bare Ni(111), ordered monolayer of the phosphonic acid C12H27O3P (R-PO(OH)2 → RPO3H* + ½ H2, R = dodecyl), 4.81 molecules per nm², 1 per cell by optB88-vdW on rev-vdW-DF2 geometries (remark: not checked against measurements) → reaction energy per molecule (from the uncoated surface and the gas, negative if favourable) -2.93 eV
hydroxylated rutile SnO2(110), with 4.7 terminal OH and 4.7 bridging OH per nm², ordered monolayer of the silanetriol C18H40O3Si (O-H* + R-Si(OH)3 → O-Si(OH)2R* + H2O, R = octadecyl), 3.11 molecules per nm², 2 per cell by optB88-vdW on rev-vdW-DF2 geometries (remark: not checked against measurements; sensitive to the slab's thickness; the silanes aren't cross-linked) → reaction energy per molecule (from the uncoated surface and the gas, negative if favourable) -2.58 eV
bare tetragonal SrTiO3(001), TiO2-ended, ordered monolayer of the thiol C12H26S (R-SH → RS* + H*, R = dodecyl, H* on a surface anion), 3.3 molecules per nm², 1 per cell by BEEF-vdW on rev-vdW-DF2 geometries (remark: not checked against measurements) → reaction energy per molecule (from the uncoated surface and the gas, negative if favourable) -1.62 eV
bare WC(0001), ending in W, ordered monolayer of the amine C18H39N (R-NH2 → RNH2*, R = octadecyl), 4.55 molecules per nm², 1 per cell by optB88-vdW on rev-vdW-DF2 geometries (remark: not checked against measurements) → reaction energy per molecule (from the uncoated surface and the gas, negative if favourable) -3.18 eV
bare (101)-oriented anatase TiO2 substrate, ordered monolayer of the phosphonic acid C7H9O3P (R-PO(OH)2 → RPO3H* + H*, R = benzyl, H* on a surface anion), 2.58 molecules per nm², 1 per cell by BEEF-vdW on rev-vdW-DF2 geometries (remark: not checked against measurements; protons moved, so the layer isn't quite the equation's product) → reaction energy per molecule (from the uncoated surface and the gas, negative if favourable) -1.94 eV
bare Ir(111) surface, ordered monolayer of the carboxylic acid C12H24O2 (R-COOH → RCOO* + ½ H2, R = undecyl), 3.93 molecules per nm², 1 per cell by r2SCAN+rVV10 on rev-vdW-DF2 geometries (remark: not checked against measurements; a thicker slab probably binds a little more strongly) → reaction energy per molecule (from the uncoated surface and the gas, negative if favourable) -1.79 eV
bare Au(111) surface, ordered monolayer of the phosphonic acid C7H9O3P (R-PO(OH)2 → RPO3H* + ½ H2, R = benzyl), 3.92 molecules per nm², 2 per cell by r2SCAN+rVV10 on rev-vdW-DF2 geometries (remark: not checked against measurements; without the herringbone reconstruction) → reaction energy per molecule (from the uncoated surface and the gas, negative if favourable) -0.91 eV, work function of the uncoated surface 5.30 eV
bare monoclinic ZrO2(-111), ordered monolayer of the carboxylic acid C8H8O2 (R-COOH → RCOO* + H*, R = benzyl, H* on a surface anion), 2.25 molecules per nm², 1 per cell by BEEF-vdW on rev-vdW-DF2 geometries (remark: not checked against measurements) → reaction energy per molecule (from the uncoated surface and the gas, negative if favourable) -2.35 eV
clean GaN(10-10) surface, ordered monolayer of the carboxylic acid C7H6O2 (R-COOH → RCOO* + H*, R = phenyl, H* on a surface anion), 3.04 molecules per nm², 1 per cell by BEEF-vdW on rev-vdW-DF2 geometries (remark: not checked against measurements) → reaction energy per molecule (from the uncoated surface and the gas, negative if favourable) -3.44 eV
bare Rh(111), ordered monolayer of the alkyne C20H38 (R-C≡CH → RCC* + ½ H2, R = octadecyl), 5.36 molecules per nm², 1 per cell by optB88-vdW on rev-vdW-DF2 geometries (remark: not checked against measurements) → reaction energy per molecule (from the uncoated surface and the gas, negative if favourable) -3.84 eV
bare hexagonal La2O3(0001), ordered monolayer of the phosphonic acid C18H39O3P (R-PO(OH)2 → RPO3H* + H*, R = octadecyl, H* on a surface anion), 3.74 molecules per nm², 2 per cell by optB88-vdW on rev-vdW-DF2 geometries (remark: not checked against measurements; protons moved, so the layer isn't quite the equation's product; includes a rearrangement of the surface) → reaction energy per molecule (from the uncoated surface and the gas, negative if favourable) -5.63 eV
H/Si(111) (1 ML, on-top sites), ordered monolayer of the alkene C8H3F5 (Si-H* + R-CH=CH2 → Si-CH2CH2R*, R = pentafluorophenyl), 3.91 molecules per nm², 2 per cell by BEEF-vdW on rev-vdW-DF2 geometries (remark: not checked against measurements) → reaction energy per molecule (from the uncoated surface and the gas, negative if favourable) -1.65 eV
clean ZrN(100) surface, ordered monolayer of the amine C18H39N (R-NH2 → RNH2*, R = octadecyl), 3.82 molecules per nm², 2 per cell by BEEF-vdW on rev-vdW-DF2 geometries (remark: not checked against measurements) → reaction energy per molecule (from the uncoated surface and the gas, negative if favourable) -1.80 eV, work function of the uncoated surface 2.71 eV
bare Nb(110), ordered monolayer of the carboxylic acid C9H18O2 (R-COOH → RCOO* + ½ H2, R = octyl), 5.21 molecules per nm², 2 per cell by BEEF-vdW on rev-vdW-DF2 geometries (remark: not checked against measurements; a carboxylate has bent over, and binds through its carbon too) → reaction energy per molecule (from the uncoated surface and the gas, negative if favourable) -2.96 eV
bare Pt(111) surface, ordered monolayer of the amine C18H39N (R-NH2 → RNH2*, R = octadecyl), 5 molecules per nm², 1 per cell by r2SCAN+rVV10 on rev-vdW-DF2 geometries (remark: not checked against measurements) → reaction energy per molecule (from the uncoated surface and the gas, negative if favourable) -2.48 eV, work function of the uncoated surface 5.84 eV
bare Ta(110) surface, ordered monolayer of the sulfonic acid C6H6O3S (R-SO3H → RSO3* + ½ H2, R = phenyl), 4.35 molecules per nm², 2 per cell by rev-vdW-DF2 (remark: not checked against measurements) → reaction energy per molecule (from the uncoated surface and the gas, negative if favourable) -2.88 eV, reaction energy per area (from the uncoated surface and the gas, negative if favourable) -12.5 eV/nm², work function of the uncoated surface 5.01 eV
bare Ti(0001) surface, ordered monolayer of the phosphonic acid C8H19O3P (R-PO(OH)2 → RPO3H* + ½ H2, R = octyl), 3.85 molecules per nm², 2 per cell by r2SCAN+rVV10 on rev-vdW-DF2 geometries (remark: not checked against measurements; r2SCAN+rVV10's magnetism here may be an artefact; a packing with broken molecules is lower, so the layer may not last; without spin, though the layer may be magnetic) → reaction energy per molecule (from the uncoated surface and the gas, negative if favourable) -4.71 eV
bare Mo(110) surface, ordered monolayer of the thiol C6HF5S (R-SH → RS* + ½ H2, R = pentafluorophenyl), 2.86 molecules per nm², 1 per cell by BEEF-vdW on rev-vdW-DF2 geometries (remark: not checked against measurements; a packing with broken molecules is lower, so the layer may not last) → reaction energy per molecule (from the uncoated surface and the gas, negative if favourable) -2.30 eV
clean AlN(10-10) surface, ordered monolayer of the phosphonic acid C12H11O3P (R-PO(OH)2 → RPO3H* + H*, R = biphenyl-4-yl, H* on a surface anion), 2.59 molecules per nm², 2 per cell by r2SCAN+rVV10 on rev-vdW-DF2 geometries (remark: not checked against measurements; protons moved, so the layer isn't quite the equation's product) → reaction energy per molecule (from the uncoated surface and the gas, negative if favourable) -7.35 eV
bare Cu(100), ordered monolayer of the thiol C6HF5S (R-SH → RS* + ½ H2, R = pentafluorophenyl), 2.63 molecules per nm², 1 per cell by r2SCAN+rVV10 on rev-vdW-DF2 geometries (remark: not checked against measurements; without the metal adatoms that real thiolates bind) → reaction energy per molecule (from the uncoated surface and the gas, negative if favourable) -2.04 eV
clean NiAl(110) surface, ordered monolayer of the carboxylic acid C5H10O2 (R-COOH → RCOO* + ½ H2, R = butyl), 4.33 molecules per nm², 1 per cell by BEEF-vdW on rev-vdW-DF2 geometries (remark: not checked against measurements) → reaction energy per molecule (from the uncoated surface and the gas, negative if favourable) -1.63 eV, work function of the uncoated surface 4.93 eV
4H-SiC(0001), with one OH on each top Si atom, ordered monolayer of the aminosilane C14H16F17NSi (O-H* + R-SiMe2(NMe2) → O-SiMe2R* + HNMe2, R = 1H,1H,2H,2H-perfluorodecyl), 3.05 molecules per nm², 1 per cell by optB88-vdW on rev-vdW-DF2 geometries (remark: not checked against measurements; on the hexagonally stacked one of this polytype's two terraces; the reference surface relaxed to a lower form) → reaction energy per molecule (from the uncoated surface and the gas, negative if favourable) -1.32 eV
clean MgO(100) surface, ordered monolayer of the carboxylic acid C9H18O2 (R-COOH → RCOO* + H*, R = octyl, H* on a surface anion), 3.79 molecules per nm², 1 per cell by r2SCAN+rVV10 on rev-vdW-DF2 geometries (remark: not checked against measurements) → reaction energy per molecule (from the uncoated surface and the gas, negative if favourable) -2.17 eV
bare Al(111), ordered monolayer of the amine C10H6F17N (R-NH2 → RNH2*, R = 1H,1H,2H,2H-perfluorodecyl), 2.9 molecules per nm², 1 per cell by r2SCAN+rVV10 on rev-vdW-DF2 geometries (remark: not checked against measurements; a thicker slab binds a little more weakly) → reaction energy per molecule (from the uncoated surface and the gas, negative if favourable) -1.54 eV
bare Ag(111), ordered monolayer of the carboxylic acid C12H25NO2 (R-COOH → RCOO* + ½ H2, R = 11-aminoundecyl), 3.97 molecules per nm², 2 per cell by rev-vdW-DF2 (remark: not checked against measurements) → reaction energy per molecule (from the uncoated surface and the gas, negative if favourable) -1.23 eV, reaction energy per area (from the uncoated surface and the gas, negative if favourable) -4.9 eV/nm², work function of the uncoated surface 4.78 eV
bare Ru(0001) surface, ordered monolayer of the alcohol C10H5F17O (R-OH → RO* + ½ H2, R = 1H,1H,2H,2H-perfluorodecyl), 3.17 molecules per nm², 2 per cell by rev-vdW-DF2 (remark: not checked against measurements) → reaction energy per molecule (from the uncoated surface and the gas, negative if favourable) -1.41 eV, reaction energy per area (from the uncoated surface and the gas, negative if favourable) -4.5 eV/nm², work function of the uncoated surface 5.35 eV
clean RuO2(110) surface, ordered monolayer of the thiol C8H18S (R-SH → RS* + H*, R = octyl, H* on a surface anion), 2.55 molecules per nm², 1 per cell by rev-vdW-DF2 (remark: not checked against measurements; r2SCAN+rVV10's magnetism here may be an artefact; without spin, though the layer may be magnetic) → reaction energy per molecule (from the uncoated surface and the gas, negative if favourable) -2.91 eV, reaction energy per area (from the uncoated surface and the gas, negative if favourable) -7.4 eV/nm²
bare (010) facet of the β polymorph of Ga2O3, ordered monolayer of the thiol C8H18S (R-SH → RS* + H*, R = octyl, H* on a surface anion), 4.37 molecules per nm², 3 per cell by BEEF-vdW on rev-vdW-DF2 geometries (remark: not checked against measurements; the uncoated surface has a lower, rebuilt form) → reaction energy per molecule (from the uncoated surface and the gas, negative if favourable) -1.93 eV
clean rutile GeO2 (110) surface, ordered monolayer of the amine C12H27N (R-NH2 → RNH2*, R = dodecyl), 4.2 molecules per nm², 3 per cell by optB88-vdW on rev-vdW-DF2 geometries (remark: not checked against measurements; sensitive to the slab's thickness; not every molecule is bonded to the surface) → reaction energy per molecule (from the uncoated surface and the gas, negative if favourable) -2.77 eV
bare α-Al2O3(1-102), ordered monolayer of the sulfonic acid C12H26O3S (R-SO3H → RSO3* + H*, R = dodecyl, H* on a surface anion), 2.74 molecules per nm², 2 per cell by r2SCAN+rVV10 on rev-vdW-DF2 geometries (remark: not checked against measurements) → reaction energy per molecule (from the uncoated surface and the gas, negative if favourable) -4.48 eV
clean TiC(100) surface, ordered monolayer of the thiol C4H10S (R-SH → RS* + ½ H2, R = butyl), 4.29 molecules per nm², 2 per cell by optB88-vdW on rev-vdW-DF2 geometries (remark: not checked against measurements) → reaction energy per molecule (from the uncoated surface and the gas, negative if favourable) -1.01 eV
H/Ge(111) (1 ML, on-top sites), ordered monolayer of the alkyne C6H10 (Ge-H* + R-C≡CH → Ge-CH=CHR*, R = butyl), 4.81 molecules per nm², 2 per cell by rev-vdW-DF2 (remark: not checked against measurements) → reaction energy per molecule (from the uncoated surface and the gas, negative if favourable) -2.21 eV, reaction energy per area (from the uncoated surface and the gas, negative if favourable) -10.6 eV/nm²